Computed values

Q: What does r2SCAN+rVV10 give for Cs2LiTiSb2 (space group Ibam)?
A: The mean Bader atomic volume of cesium is 40.7 Å³, the mean Bader atomic volume of lithium is 4.3 Å³, the mean Bader atomic volume of titanium is 14.8 Å³ and the mean Bader atomic volume of antimony is 53.4 Å³.

Q: What does r²SCAN give for MgIn₅S₈ (space group F4̄3m, no. 216)?
A: The Re εr at 633 nm wavelength is 4.7 and the dielectric loss factor ε″ at 633 nm wavelength is 0.11.

Q: What does r2SCAN+rVV10 give for NaInTe2 (space group I4/mcm) (remark: elastically unstable)?
A: The crystallographic density Dx is 5.29 g cm⁻³.

Q: What does r²SCAN give for SrAgSi₂ (space group Cmcm, no. 63)?
A: The ε2^inter(0.5 eV) is 34, the ε2^inter(0.75 eV) is 39, the ε2^inter(1 eV) is 19, the ε2^inter(1.25 eV) is 17, the ε2^inter(1.5 eV) is 13 and the ε2^inter(2 eV) is 13.

Task: estimate the r2SCAN+rVV10 result for Cs₂SiTeSe₂ (space group C2/m, no. 12).
Answer: 5p orbital population per Cs atom (occupied states) 6.0, occupied Cs 5p band center relative to the valence band maximum -8.18 eV, 3p orbital population per Si atom (occupied states) 2.3, 5s orbital population per Te atom (occupied states) 1.8, occupied Te 5s band center relative to the valence band maximum -9.82 eV and 5p orbital population per Te atom (occupied states) 4.8

Task: estimate the r²SCAN result for Ti₃Mn₂Al (space group P4/mmm, no. 123).
Answer: mean Bader atomic volume of titanium 10.6 Å³, mean Bader atomic volume of manganese 17.1 Å³ and mean Bader atomic volume of aluminum 18.7 Å³

Task: estimate the r2SCAN+rVV10 result for CdZnTeSe (space group R3m).
Answer: linear pressure coefficient of Eg 11.1 meV/GPa, computed volume deformation potential of the band gap aV -0.55 eV, computed logarithmic volume derivative of the minimum direct bandgap -0.55 eV and hydrostatic bulk modulus 49.9 GPa

Q: What does r²SCAN give for LiZrRuSb (space group F4̄3m, no. 216)?
A: The volume is 16.6 Å³/atom.

Task: estimate the r²SCAN result for Sc₃CoGa₂ (space group Pnma, no. 62).
Answer: computed band gap 0.00 eV

Q: What does r²SCAN give for LaPd₂H₃ (space group Cc, no. 9)?
A: The 1s orbital population per H atom (occupied states) is 1.2 and the occupied H 1s band center relative to the valence band maximum is -5.06 eV.

Q: What does r2SCAN+rVV10 give for La₂MgTe₄ (space group I4̄2d, no. 122)?
A: The 5d orbital population per La atom (occupied states) is 1.9, the 4f orbital population per La atom (occupied states) is 0.2, the occupied La 4f band center relative to the valence band maximum is -1.35 eV, the 5s orbital population per Te atom (occupied states) is 1.7, the occupied Te 5s band center relative to the valence band maximum is -10.53 eV and the 5p orbital population per Te atom (occupied states) is 4.7.

Q: What does r2SCAN+rVV10 give for Sn₄Bi (space group P2₁/c, no. 14)?
A: The N(EF) is 0.48 per eV per atom.